DFT results

rVV10 gives rhombohedral yttrium tribromide (YBr$_{3}$) (R-3) a volume of 34.2 Å³ per atom. BEEF-vdW predicts that cubic Sc$_{2}$HgIn (Fm-3m) has a volume of 22.7 Å³ per atom.